Computed values

Compound, Symmetry, System, Theory, Remark, Result
Zn₂SrK₂Se₂S₂, "Cm, monoclinic", -, HSE06, -, formation energy -1.3 eV per atom
CuIrMg₄, "P4/mmm, tetragonal", "neutral copper on the magnesium site (Cu_Mg) (13-fold site), 24-atom cell", r2SCAN, -, mean outward shift of the defect site's first shell of neighbours -0.083 Å; largest shift of a host atom 0.171 Å
6R-TaS₂, "R3m, rhombohedral", "calcium-on-tantalum substitution (Ca_Ta) (site 2 of 2), 1 in 8", r2SCAN, doubtful: it includes the strain energy of another functional's geometry, substitution energy 1.1 eV
(010)-oriented HgCaSrAs₂ surface, "Cmc2₁, orthorhombic", 17.0 Å film, HSE06, -, ionization energy 2.9 eV
(110)-oriented Cu₂Ni₃Co surface, "P4mm, tetragonal", 5.2 Å film, PBEsol, doubtful, density of states within about 0.2 eV of the Fermi level 1.401 states/eV per atom; spin polarisation near the Fermi level -73.60 %
Sn₃AgRh₄Sr₂, "P4̄m2, tetragonal", "neutral tin on the rhodium site (Sn_Rh) (site 1 of 3), 30-atom cell, from the pure elements", HSE06, doubtful: it includes the strain energy of another functional's geometry, formation energy 2.1 eV
(010)-oriented SrLiAs surface, "Pnma, orthorhombic", 6.7 Å film, HSE06, -, calculated band gap 1.6 eV
Al₃Ru₆NbTi₂, "P3̄m1, trigonal", "neutral aluminum on the ruthenium site (Al_Ru) (next to 4 Al, 1 Nb and 3 Ti), 36-atom cell", r2SCAN+SOC, -, density of states within about 0.4 eV of the Fermi level 0.447 states/eV per atom
Hf2ZrTaSe8, Pm, "sheet, 1 layer", rev-vdW-DF2, -, density of states within about 0.2 eV of the Fermi level 0.316 states/eV per atom
Zn₆CdSe₇, "R3m, rhombohedral", -, LDA, -, calculated widest gap near the Fermi level 0.638 eV; calculated gap between filled and empty levels 0.638 eV
Pb₂NiPtO₆, "R3, rhombohedral", "neutral lead vacancy (V_Pb) (site 1 of 2), 40-atom cell", r2SCAN, not the ground state, mean outward shift of the defect site's first shell of neighbours 0.227 Å; largest shift of a host atom 0.375 Å
V2Mo2Al3, R-3m, "(0001) surface, 18.4 Å film", SCAN+rVV10, -, calculated band gap 0.0 eV